Simulation summary

Within DD-PBE0, bismuth on the sulfur site (Bi(S)) (next to 6 Mg) in Mg6CdZnS8 (P4/mmm, tetragonal) (1 in 16) (remark: doubtful) is found to have a net spin moment of the cell of 1 μB and a largest spin moment on one atom of 0.331 μB.
Within rev-vdW-DF2, platinum on the silver site (Pt(Ag)) in La6AgGa (C2/m, monoclinic) (1 in 4) is found to have a density of states within about 0.4 eV of the Fermi level of 1.087 states/eV per atom.
Within HLE17, the (010) surface of GaAlBAs3 (Cm) (7.5 Å film) is found to have a calculated band gap of 1.33 eV.
Within HISS, a neutral Pd vacancy (site 3 of 4) in TiMoPd6 (Pmm2) (32-atom cell) is found to have a density of states within about 0.4 eV of the Fermi level of 0.455 states/eV per atom.
Within GGA-PBEsol, Au5Cu3 (Cmmm) is found to have a density of states within about 0.4 eV of the Fermi level of 0.287 states/eV per atom.
Within SCAN+rVV10, Mo2SSeTe2 (Cm) is found to have a calculated band gap of 0.89 eV.
Nb2Au (Fmmm, orthorhombic) was studied in TPSS, where its density of states within about 0.4 eV of the Fermi level equals 0.673 states/eV per atom.
CrIr3 (Pm-3m) was studied in r²SCAN+rVV10, where its density of states within about 0.4 eV of the Fermi level equals 0.686 states/eV per atom, its spin polarisation near the Fermi level equals 35.87 % and its largest spin moment on one atom equals 2.373 μB.
Nb2Mo2S7Se (P3m1) was studied in DFT-LDA, where its density of states within about 0.4 eV of the Fermi level equals 0.373 states/eV per atom.
Ge4Si11C (Cm, monoclinic) was studied in GGA-PBEsol, where its lattice constant a equals 16.47 Å, its lattice constant b equals 3.780 Å and its lattice constant c equals 12.57 Å.
Ca2Au4AgGa3 (P-4m2, tetragonal) was studied in N12, where its density of states within about 0.4 eV of the Fermi level equals 0.408 states/eV per atom.
Within r²SCAN, cadmium on the antimony site (Cd(Sb)) (site 3 of 3) in Mo2Sb3 (C2/m, monoclinic) (1 in 18) (remark: doubtful: the average over energy may be far from the value at the Fermi level itself, and can even change the other way) is found to have a density of states within about 0.4 eV of the Fermi level of 0.467 states/eV per atom.
A neutral oxygen vacancy defect (Va(O)) (site 3 of 4) in MgMnVP2O8F2 (P-1, triclinic) (30-atom cell, from the pure elements) was studied in vdW-DF-cx (remark: doubtful: it includes the strain energy of another functional's geometry), where its formation energy equals 4.15 eV.
KAcSeTe (R3m, rhombohedral) was studied in SG4, where its calculated smallest direct gap equals 2.311 eV.
Y3RuAl3Sn2 (P-62m, hexagonal) was studied in r²SCAN, where its lattice constant a equals 7.231 Å, its lattice constant c equals 4.363 Å, its density equals 5.766 g/cm³, its mean distance to the nearest neighbour equals 2.800 Å and its shortest distance between two atoms equals 2.682 Å.
PbCd3S4 (Cm) was studied in optB86b-vdW, where its calculated band gap equals 1.28 eV.